DFT results

r2SCAN+rVV10 predicts that HfCl4 adsorbed on a full inhibitor layer of (dimethylamino)trimethylsilane (bound by SiMe3(NMe2) + H* → SiC3H9* + C2H7N; 3.0 per nm²), less one molecule per cell, on hydroxylated ZrO2(-111) in the monoclinic phase, with 4.5 bridging OH/nm² (surface cell area 1.33 nm²) has a shortest distance from the molecule's Cl to the surface's Zr of 2.57 Å, a shortest distance from the molecule's Hf to the surface's O of 2.02 Å, a height of the precursor's Hf relative to the undisturbed layer's topmost non-H atom of -2.0 Å and a net charge of the adsorbed molecule by Bader charge analysis of -0.15 e.